First-principles data

Al8 Er1 Fe4 (I4/mmm, #139) was studied in r2SCAN, where its avg. Im ε$_{inter}$ for λ from 800 to 2500 nm equals 33.
Within r2SCAN, Ni2 Pd1 Y2 (Immm, #71) is found to have an avg. Im ε$_{inter}$ for λ from 800 to 2500 nm of 33.
Cu3 Sc2 Si1 (P6$_{3}$/mmc, #194) was studied in r2SCAN, where its avg. Im ε$_{inter}$ for λ from 800 to 2500 nm equals 43.
Within r2SCAN, Ag1 Au2 Ba1 Sn1 (I$\bar{4}$m2, #119) is found to have an avg. Im ε$_{inter}$ for λ from 800 to 2500 nm of 28.
Hf1 Pt6 Sn1 (P4/mmm, #123) was studied in r2SCAN, where its avg. Im ε$_{inter}$ for λ from 800 to 2500 nm equals 24.
Pt1 Sb2 Sr1 (P2$_{1}$/m, #11) was studied in r2SCAN+rVV10, where its avg. Im ε$_{inter}$ for λ from 800 to 2500 nm equals 27.
Within r2SCAN, Ag1 Cu3 (Imma, #74) is found to have an avg. Im ε$_{inter}$ for λ from 800 to 2500 nm of 3.4.
Ru1 Zn5 (Immm, #71) was studied in r2SCAN, where its avg. Im ε$_{inter}$ for λ from 800 to 2500 nm equals 17.
Al1 Ru1 Sc2 (P4/mmm, #123) was studied in r2SCAN, where its avg. Im ε$_{inter}$ for λ from 800 to 2500 nm equals 18.
Within r2SCAN, Mo1 Ti1 V1 Zn1 (P4mm, #99) is found to have an avg. Im ε$_{inter}$ for λ from 800 to 2500 nm of 40.
Within r2SCAN, Ge3 In1 Sr2 Zn4 (P$\bar{4}$m2, #115) is found to have an avg. Im ε$_{inter}$ for λ from 800 to 2500 nm of 17.
In1 Nb2 S4 (Imm2, #44) was studied in r2SCAN, where its avg. Im ε$_{inter}$ for λ from 800 to 2500 nm equals 4.7.
Within r2SCAN, Ni1 P1 Zr2 (Amm2, #38) is found to have an avg. Im ε$_{inter}$ for λ from 800 to 2500 nm of 31.
B4 Ru4 Sm1 (I4$_{1}$/acd, #142) was studied in r2SCAN, where its avg. Im ε$_{inter}$ for λ from 800 to 2500 nm equals 30.
Within r2SCAN, IrPd3Pt4 (I4/mmm) is found to have an avg. Im ε$_{inter}$ for λ from 800 to 2500 nm of 80.
Within r2SCAN+rVV10, BaPdZnSb2 (P4/nmm) is found to have an avg. Im ε$_{inter}$ for λ from 800 to 2500 nm of 24.
Al1 Ir2 La1 Ta1 (I$\bar{4}$m2, #119) was studied in r2SCAN, where its avg. Im ε$_{inter}$ for λ from 800 to 2500 nm equals 35.
Al2 Au8 Ge1 (C2/m, #12) was studied in r2SCAN, where its avg. Im ε$_{inter}$ for λ from 800 to 2500 nm equals 70.
C1 Ge2 Mo2 Y2 (C2/m, #12) was studied in r2SCAN, where its avg. Im ε$_{inter}$ for λ from 800 to 2500 nm equals 26.
La2Ir4GaSn3 (P-4m2) was studied in r2SCAN, where its avg. Im ε$_{inter}$ for λ from 800 to 2500 nm equals 32.
Within r2SCAN, CaHfAs2 (R-3m) is found to have an avg. Im ε$_{inter}$ for λ from 800 to 2500 nm of 7.6.
Within r2SCAN+rVV10, La6 P5 Se1 (C2/m, #12) is found to have an avg. Im ε$_{inter}$ for λ from 800 to 2500 nm of 0.50.
Within r2SCAN, Ge4 La2 Pt3 Zn1 (P$\bar{4}$m2, #115) is found to have an avg. Im ε$_{inter}$ for λ from 800 to 2500 nm of 25.
Within r2SCAN, La3Au2Ge4 (C2/m) is found to have an avg. Im ε$_{inter}$ for λ from 800 to 2500 nm of 26.